At the TPSS level, W3Ta5Nb (Imm2, orthorhombic) (remark: doubtful: it includes the strain energy of another functional's geometry) shows an energy of mixing from NbW8 and NbTa8 in the I4/mmm structure of -50.24 meV/atom.
According to SG4, a (0 1 0)-oriented surface of Al2Ti (Pmmn, orthorhombic) (film thickness 3.7 Å) has a density of states within about 0.2 eV of the Fermi level of 1.217 states/eV per atom.
At the HSE06 level, a neutral nitrogen vacancy (site 6 of 6) in Al2GaSc3N6 (Pm, monoclinic) (24-atom supercell, referenced to the pure elements) (remark: doubtful: it includes the strain energy of another functional's geometry) shows a formation energy of 3.87 eV.
At the HSE06 level, Al2Cu2PtIrZr2 (P-4m2, tetragonal) shows a calculated band gap of 0.00 eV.